First-principles data

La3TiO4Cl5 (Pnma), under biaxial strain of -2% in the (100) plane by r2SCAN+D3(BJ) => hole mass (harmonic mean over directions) 0.917 m_e, energy relative to the unstrained cell 6.731 meV/atom, mean in-plane stress, positive in tension -2.877 GPa
Rb2GeCl4 (C2/m) by GGA-PBEsol => hole mass (harmonic mean over directions) 1.748 m_e
Ca4As2BrI (R-3m) by MGGAC => hole mass (harmonic mean over directions) 0.756 m_e
Pb3P2Se6 (P-3), uniaxial ε_[1-100] = +2%, ε⊥ = 0 by r²SCAN => hole mass (harmonic mean over directions) 0.321 m_e, energy relative to the unstrained cell 1.735 meV/atom, uniaxial stress, positive in tension 1.014 GPa
RbAsF4 (C2) by r²SCAN (remark: doubtful) => hole mass (harmonic mean over directions) 7.551 m_e
cubic BaSnO3 (Pm-3m) by MS2 (remark: doubtful) => hole mass (harmonic mean over directions) 0.999 m_e
AgCd2GaS4 (I-42m) by GGA-PBEsol => hole mass (harmonic mean over directions) 0.353 m_e
Rb2TeCl4Br2 (I4/mmm), -0.8% uniaxial strain along [110] by GGA-PBEsol => hole mass (harmonic mean over directions) 1.255 m_e, energy relative to the unstrained cell 0.168 meV/atom, uniaxial stress, positive in tension -0.115 GPa
pyrite PtN2 by r2SCAN+D3(BJ)+SOC => hole mass (harmonic mean over directions) 0.314 m_e
C2H6Hg (P21/c) by r2SCAN+D3(BJ)-ATM+SOC (remark: doubtful) => hole mass (harmonic mean over directions) 2.311 m_e
ordered NaAl0.5Ga0.5S0.5Se1.5 (P1), cell parameters taken from Cu2AlGaSSe3 by GGA-PBEsol => hole mass (harmonic mean over directions) 1.321 m_e
S (C2/c), under biaxial strain of +0.75% in the (100) plane by r2SCAN+D3(BJ) => hole mass (harmonic mean over directions) 1.805 m_e, energy relative to the unstrained cell 0.049 meV/atom, mean in-plane stress, positive in tension 0.087 GPa